Computed values

We ran HSE06 on a sheet of Ga2TeSe (remark: doubtful) and found that its E_vac − E_VBM is 5.6 eV.
When a sheet of tetradymite-type Sb2SeTe2 (R-3m) (3 layers) is calculated with LDA, the E_vac − E_VBM is 5.0 eV.
We ran PBE on the (11-20) LiCuHBr surface (R3m) (5.6 Å thick film) and found that its E_vac − E_VBM is 5.1 eV.
We ran r2SCAN+D3(BJ) on a sheet of W3S4Se2 (Cm) (2-layer-thick film) (remark: doubtful) and found that its E_vac − E_VBM is 4.8 eV.
We ran PBE0@PBE on the (11-20) PbSnSSe surface (R3m) (6.3 Å thick film) and found that its E_vac − E_VBM is 4.8 eV.
When the (11-20) In2CTe surface (R3m) (6.0 Å thick film) is calculated with PBE+D3(BJ), the E_vac − E_VBM is 4.6 eV.
We ran LAK on the (001) Sc2AlN3 surface (Cmcm) (4.3 Å thick film) and found that its E_vac − E_VBM is 3.6 eV.
When a sheet of ZrSn2S6 (C2/m) (1L) is calculated with rev-vdW-DF2, the E_vac − E_VBM is 6.8 eV.
When the (010) hafnium zirconate surface (P2_1/m) (7.2 Å thick film) is calculated with HSE06@PBE, the E_vac − E_VBM is 7.2 eV.
When a sheet of PtAsBr (P3m1) (4-layer-thick film) is calculated with PBE (remark: doubtful: the smearing may have much effect on the result), the E_vac − E_VBM is 5.3 eV.
When the (010) Ga5As4Sb surface (Imm2) (10.2 Å thick film) is calculated with r2SCAN, the E_vac − E_VBM is 4.8 eV.
We ran optB88-vdW on the (010) AlBN2 surface (Cm) (4.0 Å thick film) and found that its E_vac − E_VBM is 5.0 eV.
When the (11-20) MgCdZn2S4 surface (P3m1) (7.8 Å thick film) is calculated with PBEsol, the E_vac − E_VBM is 6.1 eV.
When the (010) Si2GeN4 surface (P2_1/m) (4.4 Å thick film) is calculated with LDA, the E_vac − E_VBM is 6.1 eV.
We ran HSE06 on a sheet of 3R-MoSSe (2-layer-thick film) (remark: doubtful) and found that its E_vac − E_VBM is 6.2 eV.
When the (100) Na6PbO5 surface (I4mm) (11.7 Å thick film) is calculated with optB88-vdW, the E_vac − E_VBM is 3.8 eV.